According to r2SCAN meta-GGA, the tetragonal (P42/nmc) phase of HfO2 doped with Nd on 6.25% of cation sites, with 1.56% of the O sites vacant for charge compensation (fully relaxed, single Hf30Nd2O63 SQS) (remark: the same calculation in r2SCAN+rVV10 missed its lab check; the tetragonal cell is distorted, and is tetragonal only on average) has a relative energy (polar Pca2_1 phase = 0) of 33.4 meV per formula unit.
According to optB88-vdW//r2SCAN+rVV10, (cyclopentadienyl)tris(dimethylamido)hafnium adsorbed on a full inhibitor layer of butanal (bound by butanal → C4H8O*; 0.9 per nm²) on NH2/NH-terminated amorphous Si3N4 (4.3 NH2/nm², 4.3 NH/nm²) (surface cell area 1.16 nm²) (remark: not checked against measurements; one patch of a glass that a learned potential made; the slab has a lower form) has an adsorption energy for molecular (undissociated) adsorption, negative if favorable of -1.39 eV.
According to ωB97X-D3(BJ), gaseous GeH2(OMe)⁻ (singlet, anion of: dihydrido(methoxo)germanium) has a ZPE of 1.475 eV, a lowest harmonic wavenumber ν̃_min of 160 1/cm and a maximum harmonic wavenumber ν̃_max of 2975 1/cm.
At the r2SCAN meta-GGA level, In(Au) in gold (remark: the same calculation in PBEsol missed its lab check) shows a one third of the trace of the isotropic elastic dipole tensor, Tr(P)/3 (positive if the defect expands the lattice) of 2.9 eV.